Simulation summary

When MgCuGe (space group Pnma) is calculated with r2SCAN+rVV10, the mean absorption of a small sphere in water from 700 to 1350 nm is 6.3 μm² per μm³ and the mean absorption of a small sphere in water from 400 to 700 nm is 13.4 μm² per μm³. When BaIn2Rh (space group #63) is calculated with r2SCAN meta-GGA, the mean absorption of a small sphere in water from 700 to 1350 nm is 6.7 μm² per μm³ and the mean absorption of a small sphere in water from 400 to 700 nm is 22.1 μm² per μm³. When Cd7Sb2 (space group #166) is calculated with r2SCAN+rVV10, the mean absorption of a small sphere in water from 700 to 1350 nm is 1.9 μm² per μm³ and the mean absorption of a small sphere in water from 400 to 700 nm is 8.4 μm² per μm³. When In9KNi2 (space group #191) is calculated with r2SCAN meta-GGA, the mean absorption of a small sphere in water from 700 to 1350 nm is 3.0 μm² per μm³ and the mean absorption of a small sphere in water from 400 to 700 nm is 11.7 μm² per μm³. When Mo3Zr (space group #223) is calculated with r2SCAN+rVV10, the mean absorption of a small sphere in water from 700 to 1350 nm is 2.6 μm² per μm³ and the mean absorption of a small sphere in water from 400 to 700 nm is 10.4 μm² per μm³. When PSb (space group #160) is calculated with r2SCAN meta-GGA, the mean absorption of a small sphere in water from 700 to 1350 nm is 2.6 μm² per μm³ and the mean absorption of a small sphere in water from 400 to 700 nm is 7.6 μm² per μm³. We ran r2SCAN meta-GGA on Lu2NiSn6 (space group #65) and found that its mean absorption of a small sphere in water from 700 to 1350 nm is 4.0 μm² per μm³ and its mean absorption of a small sphere in water from 400 to 700 nm is 12.9 μm² per μm³. We ran r2SCAN meta-GGA on GaPdZr (space group #189) and found that its mean absorption of a small sphere in water from 700 to 1350 nm is 3.6 μm² per μm³ and its mean absorption of a small sphere in water from 400 to 700 nm is 12.0 μm² per μm³. When Lu2PdPt (space group #225) is calculated with r2SCAN meta-GGA, the mean absorption of a small sphere in water from 700 to 1350 nm is 5.1 μm² per μm³ and the mean absorption of a small sphere in water from 400 to 700 nm is 37.0 μm² per μm³. When Au4Sn5 (space group #160) is calculated with r2SCAN+rVV10, the mean absorption of a small sphere in water from 700 to 1350 nm is 2.2 μm² per μm³ and the mean absorption of a small sphere in water from 400 to 700 nm is 8.6 μm² per μm³. When ZrNb2Os (space group P42/mmc) (wavelength: 633, thickness: 10) is calculated with r2SCAN meta-GGA, the mean absorption of a small sphere in water from 700 to 1350 nm is 3.3 μm² per μm³ and the mean ε2 of the transitions between bands from 800 to 2500 nm is 59.2. We ran r2SCAN meta-GGA on AuGa8 (space group R-3m) and found that its mean absorption of a small sphere in water from 700 to 1350 nm is 0.8 μm² per μm³ and its mean absorption of a small sphere in water from 400 to 700 nm is 3.3 μm² per μm³.